Computed values

CaF$_{8}$Sc$_{2}$ [C2/m] by r2SCAN → magnetic moment per atom 0.00 μ_B/atom